Simulation summary

With evGW@r2SCAN, we obtain for Mg2BiN3 (Cmc21) a calculated energy band gap of 1.7 eV.
With r2SCAN+SOC, we obtain for Zn4Si (Cmmm) a calculated energy band gap of 0.0 eV.
Calculations on CdIn2SiO6 (R-3) with evGW0@PBEsol yield a calculated energy band gap of 2.6 eV.
With LDA+U, we obtain for TiO3 (P63/mmc) a calculated energy band gap of 0.0 eV.
With LDA, we obtain for Sr2AgO4 (I4/mmm) a calculated energy band gap of 0.0 eV.
Calculations on Ga2Al2P3Sb (R3m) (+6.75% shear strain between [0001] and [1-100]) with r2SCAN yield a calculated energy band gap of 0.4 eV.
Calculations on In3Al2N2P3 (R3m) (-1.2% strain applied along the [1-100] axis) with N12-SX yield a calculated energy band gap of 0.0 eV.
Calculations on MgHg2S3 (Cc) (+2.4% uniaxial strain along [010]) with HSE06 yield a calculated energy band gap of 1.5 eV.
Calculations on HgCd3S2Se2 (R3m) with optB86b-vdW yield a calculated energy band gap of 0.0 eV.
With HSE06, we obtain for Sc6WO12 (R-3) (shear strain of +1.8% between the [1-100] and [0001] directions) a calculated energy band gap of 4.8 eV.
With DD-r2SCANH, we obtain for Sc2ZnSnO6 (R3) (under uniaxial strain of +2% in the [0001] direction, other dimensions fixed) a calculated energy band gap of 5.7 eV.
Calculations on In3Ga2PAs4 (Imm2) with DD-PBE0 yield a calculated energy band gap of 0.4 eV.